Relaxed structures from a DFT study of the reaction O-ZrI3* + NH3 → O-ZrI2(NH2)* + HI (co-reactant's ligand exchange; following O-H* + ZrI4 → O-ZrI3* + HI; the grafted Zr is bonded to one O and one OH of the surface) on α-cristobalite SiO2(101) with 4.9 single silanols per nm²

They can include metastable forms, forms that only their symmetry keeps from distorting, and reference structures, such as a clean host or a free molecule. Many lattices were held, and may come from another functional. Learned potentials proposed many of the starting structures, and made any amorphous part.

A slab (17 H, 2 I, 1 N, 64 O, 32 Si and 1 Zr atoms), relaxed in r2SCAN+rVV10 with the first 40 atoms held:
117
Lattice="12.8567 0 0 -2.0524 12.6918 0 0 0 25" pbc="T T F"
H 7.08 2.814 6
H 3.353 5.987 6
H -0.375 9.16 6
H 8.755 12.333 6
H 1.73 0.184 6.474
H 10.859 3.357 6.474
H 7.132 6.53 6.474
H 3.405 9.703 6.474
O 5.86 1.102 7.332
O 2.133 4.275 7.332
O 11.262 7.448 7.332
O 7.535 10.621 7.332
Si 6.589 2.542 7.355
Si 2.862 5.715 7.355
Si -0.866 8.888 7.355
Si 8.264 12.061 7.355
Si 2.254 0.294 7.843
O 9.266 0.518 7.774
Si 11.383 3.467 7.843
O 5.539 3.691 7.774
Si 7.656 6.64 7.843
O 1.812 6.864 7.774
Si 3.929 9.813 7.843
O 10.942 10.037 7.774
O 0 2.816 7.898
O 9.129 5.989 7.898
O 5.402 9.162 7.898
O 1.675 12.335 7.898
Si 5.232 0.017 8.345
O 2.383 1.84 8.29
Si 1.505 3.19 8.345
O 11.512 5.013 8.29
Si 10.634 6.363 8.345
O 7.785 8.186 8.29
Si 6.907 9.536 8.345
O 4.058 11.358 8.29
O 7.806 2.577 8.414
O 4.078 5.75 8.414
O 0.351 8.923 8.414
O 9.48 12.096 8.414
Si 1.648 8.063 8.846
Si 9.107 1.719 8.853
O 10.408 2.675 8.867
Si 5.377 4.893 8.852
O 6.68 5.848 8.866
O 2.953 9.019 8.869
Si 10.783 11.238 8.852
O -0.773 12.197 8.865
O 5.248 0.665 9.826
O 1.532 3.84 9.818
O 10.634 7.002 9.828
O 6.931 10.179 9.828
O 5.179 4.319 10.348
O 1.429 7.452 10.323
O 10.618 10.656 10.349
O 8.927 1.133 10.352
O 0.073 2.183 11.232
O 5.52 8.487 11.238
Si 4.576 0.433 11.271
Si 0.86 3.598 11.26
O 9.223 5.356 11.305
Si 9.999 6.78 11.295
Si 6.301 9.904 11.284
O 1.762 11.698 11.251
O 3.575 1.637 11.636
O -0.157 4.806 11.591
O 8.988 7.99 11.645
O 5.256 11.096 11.644
Si 1.947 7.655 11.841
Si 9.432 1.352 11.878
Si 5.679 4.517 11.877
Si -1.74 10.883 11.876
O 3.418 7.015 12.029
O 10.897 0.734 12.128
O 7.146 3.881 12.086
O -0.275 10.248 12.127
O 2.1 9.225 12.179
O -1.607 12.455 12.222
O 9.529 2.914 12.256
O 5.805 6.078 12.276
Si 4.945 7.442 12.335
O 5.766 0.438 12.384
Si 12.447 1.124 12.369
O 2.022 3.622 12.382
Si 8.678 4.283 12.396
O 11.188 6.81 12.389
O 7.453 9.944 12.411
Si 1.28 10.604 12.351
Si 5.041 12.282 12.707
O 8.374 0.555 12.83
Si 3.34 2.776 12.781
O 4.635 3.748 12.841
Si -0.371 5.921 12.751
O 0.921 6.9 12.834
Si 8.805 9.124 12.799
O 10.058 10.14 12.836
O -0.186 1.79 13.837
O 5.16 8.208 13.753
O 1.642 11.2 13.812
O 8.786 4.891 13.894
H 0.699 1.697 14.22
O 3.003 2.125 14.217
H 9.668 5.086 14.236
O -0.714 5.205 14.168
O 4.663 11.621 14.192
H -0.341 4.333 14.338
O 8.686 8.494 14.28
H 7.948 7.902 14.453
H 4.636 8.008 14.537
H 5.22 10.892 14.511
H 3.747 1.699 14.717
H 5.958 1.355 15.138
Zr 2.593 11.638 15.442
N 5.151 0.94 15.593
H 4.966 1.453 16.449
I 3.956 9.577 16.779
I 0.496 11.889 17.181

A slab (17 H, 2 I, 1 N, 64 O, 32 Si and 1 Zr atoms), relaxed in r2SCAN+rVV10 with the first 40 atoms held:
117
Lattice="12.8567 0 0 -2.0524 12.6918 0 0 0 25" pbc="T T F"
H 7.08 2.814 6
H 3.353 5.987 6
H -0.375 9.16 6
H 8.755 12.333 6
H 1.73 0.184 6.474
H 10.859 3.357 6.474
H 7.132 6.53 6.474
H 3.405 9.703 6.474
O 5.86 1.102 7.332
O 2.133 4.275 7.332
O 11.262 7.448 7.332
O 7.535 10.621 7.332
Si 6.589 2.542 7.355
Si 2.862 5.715 7.355
Si -0.866 8.888 7.355
Si 8.264 12.061 7.355
Si 2.254 0.295 7.843
O 9.267 0.518 7.774
Si 11.383 3.467 7.843
O 5.539 3.691 7.774
Si 7.656 6.64 7.843
O 1.812 6.864 7.774
Si 3.929 9.813 7.843
O 10.941 10.037 7.774
O 0 2.816 7.898
O 9.129 5.989 7.898
O 5.402 9.162 7.898
O 1.675 12.335 7.898
Si 5.232 0.017 8.345
O 2.383 1.84 8.29
Si 1.505 3.19 8.345
O 11.512 5.013 8.29
Si 10.634 6.363 8.345
O 7.785 8.186 8.29
Si 6.907 9.536 8.345
O 4.058 11.358 8.29
O 7.806 2.577 8.414
O 4.078 5.75 8.414
O 0.351 8.923 8.414
O 9.481 12.096 8.414
Si 9.108 1.722 8.849
Si 1.647 8.062 8.845
O 10.409 2.676 8.866
Si 5.377 4.891 8.851
O 6.679 5.849 8.865
O 2.951 9.019 8.868
Si 10.786 11.238 8.855
O -0.773 12.199 8.864
O 5.24 0.677 9.819
O 1.542 3.848 9.812
O 10.652 7.012 9.821
O 6.886 10.159 9.843
O 8.937 1.137 10.349
O 5.188 4.289 10.337
O 1.414 7.445 10.317
O 10.643 10.662 10.358
O 0.113 2.16 11.212
O 1.803 11.671 11.24
Si 4.591 0.421 11.269
Si 0.878 3.587 11.252
O 9.215 5.367 11.263
Si 10.008 6.78 11.281
O 5.48 8.508 11.33
Si 6.292 9.903 11.325
O -0.158 4.775 11.593
O 9.005 7.994 11.631
O 3.565 1.6 11.661
O 5.266 11.103 11.732
Si 1.953 7.618 11.83
Si 9.467 1.383 11.861
Si 5.706 4.496 11.859
Si -1.712 10.878 11.889
O 3.419 6.966 11.985
O 10.922 0.742 12.111
O 7.174 3.858 12.064
O -0.242 10.257 12.148
O 9.586 2.946 12.221
O 5.838 6.06 12.222
O 2.119 9.187 12.186
O -1.589 12.448 12.249
Si 1.325 10.583 12.348
O 5.792 0.456 12.359
Si 12.471 1.122 12.359
O 2.043 3.613 12.37
Si 8.699 4.293 12.366
O 11.189 6.785 12.384
Si 4.933 7.388 12.377
O 7.484 9.947 12.41
Si -0.37 5.895 12.749
Si 5.078 12.344 12.734
O 8.408 0.621 12.835
Si 3.362 2.772 12.774
O 4.665 3.726 12.83
O 0.922 6.87 12.826
Si 8.827 9.116 12.795
O 10.086 10.127 12.843
O -0.177 1.818 13.819
O 1.749 11.191 13.791
O 8.817 4.915 13.857
O 5.115 7.888 13.897
H 0.707 1.74 14.205
O 2.995 2.15 14.226
H 9.705 5.087 14.2
O -0.711 5.175 14.165
H -0.389 4.275 14.295
O 8.708 8.461 14.266
O 4.819 11.778 14.288
H 8.044 7.776 14.395
H 4.49 8.483 14.358
H 3.699 1.923 14.852
H 5.312 12.307 14.935
Zr 2.75 11.232 15.458
N 3.978 9.633 15.821
H 4.99 9.712 15.791
H 3.724 8.909 16.485
I 5.454 1.039 16.591
I 0.761 10.462 17.161
